Calculated properties

r²SCAN gives Ta2Mn3Si (P63/mmc) (remark: doubtful) a formation energy of -0.35 eV/atom.
GGA-PBEsol gives FeOs2RuAl8 (Pm) a net magnetic moment of 0.05 μB/atom.